- lanthanum-doped wurtzite Al0.67Sc0.33N (16.7% of cation sites), (0001) film at -1% biaxial strain, one quasi-random Al24Sc16La8N48 cell, single domain: DFT (r2SCAN) (remark: not checked against measurements) piezoelectric coefficient e33 1.80 C m⁻², piezoelectric coefficient e31 -0.74 C m⁻², piezoelectric coefficient e15 -0.57 C m⁻², e31,f -1.73 C m⁻²
- aqueous [Co(CH2N5)(H2O)5]⁺, octahedral, quartet, ligand bound by 1 ring N; ligand, in any protonation state: 5-aminotetrazolate: ωB97M-V/SMD//B3LYP-D4 with no outer waters Co-N(ring) bond order (Wiberg) 0.23, Co–Ow Wiberg bond index (min) 0.15, largest Co–water Wiberg bond order 0.16
- initially bare Al(110), after adsorbing 6.7 F per nm², reaction HF(g) → F(surface) + 1/2 H2(g), 0.90 nm² cell: rev-vdW-DF2//r2SCAN+rVV10 (remark: r2SCAN+rVV10 missed its lab check; a rebuilt layer, which a real surface needn't reach) average reaction energy from zero to this coverage -1.85 eV
- polar orthorhombic (Pca21) ZrO2 with Mg on 3.12% of the cation sites and compensating vacancies on 1.56% of the O sites, (111) film at +1% biaxial strain, one quasi-random Zr31MgO63 cell, uniform polarization reversal with oxygen crossing the cation planes, through Pbcm: HSE06 on r2SCAN+rVV10 geometries theoretical bandgap energy (at the transition state) 4.9 eV
- an adatom of Cl on free-standing monolayer 2H-MoSe2: r2SCAN+rVV10 (remark: not checked against measurements) binding energy of the free neutral atom to the sheet (positive if bound) 1.02 eV
- tetragonal (P42/nmc) ZrO2 with Si on 3.12% of the cation sites, stress-free, one quasi-random Zr31SiO64 cell: DFT-PBEsol (remark: the same calculation in r2SCAN+rVV10 missed its lab check) relative energy with respect to the ferroelectric Pca2_1 phase -13.6 meV per formula unit
- a-In-Ga-Zn-O (In:Ga:Zn = 2:1:3) containing an H_i defect, 162-atom sample no. 3: HSE06 (relaxed in HSE06) (remark: a learned potential made the glass; not checked against measurements; the RPA puts such levels lower in energy) charge transition level ε(+1/-1) below the CBM using the lowest-energy site of each charge state (-1 state restricted to the hydride) -0.82 eV, defect level +1/-1 below EC (positive = below the CBM), with each charge state at its minimum-energy site -0.61 eV
- amorphous oxide with a metal composition of In:Ga:Zn = 1:2:1, O atom (of a hydroxyl; neighbours Ga at 1.87 Å (which has 4 O), In at 2.21 Å (6 O), Zn at 2.30 Å (5 O); H at 0.977 Å; 0.98 Å from the defect) at interstitial H (charge +1; as a hydroxyl; nearest metals Ga at 2.4 Å, Zn at 2.7 Å, In at 2.7 Å, Ga at 2.8 Å and In at 3.0 Å), 1 eV broadening, energy scale calibrated to ZnO's measured peak: r2SCAN with a full core hole (remark: such values missed their lab check; a learned potential made the glass) oxygen K-edge photoabsorption onset (defined by σ reaching 0.25 Mb) 534.27 eV, centroid energy of the O K-edge absorption spectrum between 528 and 548 eV 539.44 eV, 1st peak energy in O K-XANES (of 2 peaks) 537.2 eV, hν at the 2nd of 2 O K-edge absorption maxima 541.5 eV
- gaseous MnCp(C2H4)(CO)2: ωB97M-V//PBE0-D3(BJ) electronic ground-state spin multiplicity 1
- Ir-Al compound IrAl [Pm-3m, No. 221], (1 0 0) facet, outer planes as cut: Al/Ir/Al/Ir at depths of 0.0/1.5/3.0/4.5 Å: r2SCAN+rVV10//rev-vdW-DF2 (remark: not checked against measurements) work function 4.3 eV
- amorphous oxide with a metal composition of In:Ga:Zn = 2:3:1, Zn atom (neighbours O at 1.87, 1.93 and 1.99 Å; nearest metal Ga at 3.06 Å; 2.1 Å from the defect) at an O vacancy holding one H (charge 0; as H on metal; the missing O was bonded to 2 Ga and 1 Zn; nearest metals Zn at 2.1 Å, In at 2.1 Å, In at 2.5 Å, Ga at 3.2 Å and Ga at 3.6 Å): HSE06 on r2SCAN geometries (remark: not checked against measurements; a learned potential made the glass; the isotropic part lacks core polarization; this form is never the stable one in HSE06) isotropic ⁶⁷Zn hyperfine coupling constant 25.0 MHz, smallest-magnitude principal value of the ⁶⁷Zn hyperfine tensor 20.0 MHz, principal ⁶⁷Zn HFCC (middle in magnitude) 23.2 MHz, ⁶⁷Zn hyperfine coupling Azz (largest-magnitude principal value) 31.6 MHz
- low-density amorphous InGaZnO4 (4.75 g/cm³), O atom (bonded to 3 In; 2.85 Å from the defect) at interstitial H (charge -1; as H on metal; nearest metals Ga at 1.6 Å, In at 2.2 Å, Zn at 3.5 Å, Zn at 3.8 Å and In at 4.0 Å): DFT (r2SCAN) (remark: such values missed their lab check; a learned potential made the glass; usually not the lowest form at this charge) ¹⁷O quadrupole coupling constant (C_Q) 3.53 MHz, EFG tensor asymmetry 0.49
- Σ11 (113)[1-10] symmetric tilt grain boundary in rock-salt TiC: DFT (r2SCAN) nearest-neighbor C-C distance (shortest) 1.40 angstrom, shortest C–Ti interatomic distance 2.04 angstrom, nearest-neighbor Ti-Ti distance (shortest) 2.96 angstrom
- gas-phase dissociative ionization e⁻ + Mo(cod)(CO)2 → Mo(cod)(CO) + CO⁺ + 2 e⁻, cod: 1,5-cyclooctadiene: ωB97M-V//ωB97X-D3(BJ) (remark: not checked against measurements) thermodynamic energy threshold E_thr at 0 K 15.99 eV
- clean (110) surface of molybdenum, Cl atom (bonded to Ti, and to Mo of the surface; one of 2 alike) of intact adsorbed TiCl4, coverage 0.89 per nm²: r2SCAN on r2SCAN+rVV10 geometries (remark: partly dissociated, with a bond stretched by over 18%; at best metastable, as a reacted form is lower) Bader atomic charge q(Cl) in the electronic ground state -0.67 e, QTAIM charge of Cl in the presence of the core hole, including the hole's charge -0.07 e, ΔN_Bader of the adsorbate (core-hole state minus ground state, overestimates charge transfer) 0.61
- gas-phase reaction SbCl2(NHtBu) → SbCl2 + NHtBu: a collision-limit estimate on ωB97M-V//PBE0-D3(BJ) (remark: not checked against measurements) log10 of an upper bound on the high-pressure rate constant in s⁻¹ at 200 °C -9.2, log10 of an upper bound on the high-pressure rate constant in s⁻¹ at 300 °C -4.1, log10 of an upper bound on the high-pressure rate constant in s⁻¹ at 400 °C -0.5
- the gas-phase dissociation SiCl(NH2)3⁻ (in loosely held pieces) → Si(NH2)3⁻ + Cl: ωB97M-V//ωB97X-D3(BJ) (remark: not checked against measurements; the ion is at best metastable) dissociation energy (T = 0 K) 3.45 eV
- Pca2_1 Hf0.5Zr0.5O2:Sc with 6.25% Sc on the cation sublattice and 1.56% compensating plus 3.12% uncompensated V_O on the O sublattice, stress-free, one quasi-random Hf15Zr15Sc2O61 cell, uniform polarization reversal with oxygen crossing the cation planes, through Pbcm: DFT (LDA) (remark: not checked against measurements) polarization switching barrier 137.0 meV per formula unit, end-point energy difference of the switching path (final minus initial) at fixed dopant arrangement 15.2 meV per formula unit, half the switched polarization along c 65.9 μC/cm²
- the reaction CF* → C* + F* on Ir(111): RPBE//rev-vdW-DF2 activation energy (Ea) relative to the adsorbed reactant state 1.65 eV
- monoclinic ZrO2 [P21/c, No. 14], H–O complex (H(i)–O(i)), charge 0, spin 1/2, about C1 symmetry, nucleus: Zr with 8 O at 2.10 to 2.40 Å, 2.21 Å from the atom with the most spin: r2SCAN on HSE06 geometries (remark: this charge is never the stable one; the isotropic part is numerically unsure by about 3 MHz; the isotropic part lacks core polarization; in a test radical the isotropic part was over 25% off the all-electron value) ⁹¹Zr isotropic hyperfine coupling constant 8.22 MHz
- gas-phase reaction [CoCl2]2 → 2 CoCl2: a collision-limit estimate on PBE0-D3(BJ) (remark: not checked against measurements; a ground state's spin is unsure) log10 of an upper bound on the high-pressure rate constant in s⁻¹ at 200 °C 3.1, log10 of an upper bound on the high-pressure rate constant in s⁻¹ at 300 °C 5.6, log10 of an upper bound on the high-pressure rate constant in s⁻¹ at 400 °C 7.4
- β-Si3N4 [P63/m], B on Si's site next to C on Si's site, charge 0, spin 1/2, about C1 symmetry, nucleus: N with 2 Si at 1.72 Å, with the most spin: hybrid DFT (HSE06) p contribution to the site's PAW-sphere spin magnetisation 0.509 electrons
- Si(100)-(2×1):H with one H per dimer atom, (benzene)(1,3-cyclohexadiene)ruthenium adsorbed, 1.18 nm² cell: transition-state theory on rev-vdW-DF2//r2SCAN+rVV10 (remark: not checked against measurements) Arrhenius E_des for intact molecular desorption at 250 °C 0.45 eV, common logarithm of k_des in s⁻¹ for the molecularly adsorbed species leaving intact at 150 °C 11.9, common logarithm of k_des in s⁻¹ for the molecularly adsorbed species leaving intact at 250 °C 13.0
- amorphous oxide with a metal composition of In:Ga:Zn = 5:1:6, O atom (bonded to 2 In and 1 Zn; 3.41 Å from the defect) at interstitial H (charge -1; as a hydroxyl; nearest metals Zn at 2.3 Å, Zn at 2.4 Å, In at 2.7 Å, In at 2.7 Å and In at 3.1 Å): HSE06 on r2SCAN geometries (remark: such values missed their lab check; a learned potential made the glass; metals trap two of the electrons, and in HSE06 such forms are almost never as stable as charge +1; includes a lasting rearrangement of the glass) ¹⁷O quadrupole coupling constant (C_Q) 3.18 MHz
- single Mo adatom on the Ru(10-10) surface: transition-state theory on PBEsol (remark: the same calculation in r2SCAN+rVV10 missed its lab check on barriers) site-to-site jump frequency per path along the easiest direction at 25 °C 660000 s⁻¹, site-to-site jump frequency per path along the easiest direction at 100 °C 1.5e+07 s⁻¹, site-to-site jump frequency per path along the easiest direction at 250 °C 5.2e+08 s⁻¹, site-to-site jump frequency per path along the easiest direction at 400 °C 3.8e+09 s⁻¹
- P21/c monoclinic phase of HfO2 with Ti dopants occupying 25% of cation sites, stress-free, one quasi-random Hf24Ti8O64 cell: DFT (LDA) (remark: not checked against measurements) relative energy with respect to the ferroelectric Pca2_1 phase -70.9 meV per formula unit
- B atom dissolved interstitially in amorphous Ta50Si20N30, relaxed from the largest voids, mean over sites: PBEsol on r2SCAN geometries (remark: not checked against measurements; a learned potential made the glass; the glass settled further at some sites) formation energy with μ_B = E(bulk B) 0.29 eV
- gas-phase reaction BiH2Br → BiH2 + Br: a collision-limit estimate on ωB97M(2)//PBE0-D3(BJ) (remark: not checked against measurements) log10 of an upper bound on the high-pressure rate constant in s⁻¹ at 200 °C -11.6, log10 of an upper bound on the high-pressure rate constant in s⁻¹ at 300 °C -6.8, log10 of an upper bound on the high-pressure rate constant in s⁻¹ at 400 °C -3.5
- gas-phase reaction SiHCl3 → SiCl3 + H: RPBE//PBE0-D3(BJ) (remark: not checked against measurements) molar enthalpy of reaction at 298 K 345.1 kJ/mol
- C4H13N3 in aqueous solution, singlet; ligand, in any protonation state: diethylenetriamine: ωB97M-V/SMD//B3LYP-D4 with no outer waters net atomic charge of the most negative donor atom from IAO population analysis -0.73 e, IAO partial charge of the most positively charged hydrogen atom 0.298 e
- 4H-SiC [P63mc], B on Si's site next to interstitial C, 4H polytype, charge 0, Cs symmetry, local vibrational mode: the 2nd highest of 5: DFT (r2SCAN) harmonic vibrational frequency 1044 cm-1, mode wavenumber in the harmonic approximation (defect B as B-10 rather than B-11) 1070 cm-1
- H⁺ release from aqueous [SrF(H2O)7]⁺ to form dissolved [SrF(OH)(H2O)6]: LC-ωPBE-D3(BJ)/SMD//B3LYP-D4 with no outer waters and a literature proton hydration energy (remark: the same calculation in ωB97M-V/SMD missed its lab check; the method's mean absolute error on like measurements is 4.1 log units) pKa value at 25 °C 19.1